We ran r²SCAN on an ordered alloy with In on 1 of 8 Al sites in AlN in P63mc (wurtzite structure, neutral Al7InN8 cell of symmetry P3m1, in tension along [0001], other stresses relaxed) and found that its volume change at 14% tensile strain is 10.5 % and its volume change at 15% tensile strain is 11.6 %.